Calculated properties

Cs6AlSb3 (P21/m) was studied in r2SCAN+rVV10, where its K/μ equals 1.66, its v_l equals 2.46 km s⁻¹, its transverse sound velocity equals 1.42 km s⁻¹, its average acoustic velocity equals 1.58 km s⁻¹, its Debye temperature equals 134 K and its glass limit of κ_lat equals 0.24 W/m-K.
Within r²SCAN, BaBi2Mo4O16 (C2/c, No. 15) is found to have a K/μ of 1.69, a v_l of 3.68 km s⁻¹, a transverse sound velocity of 2.12 km s⁻¹, an average acoustic velocity of 2.35 km s⁻¹, a Debye temperature of 287 K and a glass limit of κ_lat of 0.74 W/m-K.
La8RhIrPt2 (P2/m, No. 10) was studied in r²SCAN (remark: metallic, and in good metals electrons carry most of the heat), where its K/μ equals 2.75, its v_l equals 2.29 km s⁻¹, its transverse sound velocity equals 1.14 km s⁻¹, its average acoustic velocity equals 1.27 km s⁻¹, its Debye temperature equals 118 K and its glass limit of κ_lat equals 0.25 W/m-K.
Sr2ScGaS5 (Cmc21) was studied in r²SCAN, where its K/μ equals 1.73, its v_l equals 5.02 km s⁻¹, its transverse sound velocity equals 2.87 km s⁻¹, its average acoustic velocity equals 3.19 km s⁻¹, its Debye temperature equals 334 K and its glass limit of κ_lat equals 0.74 W/m-K.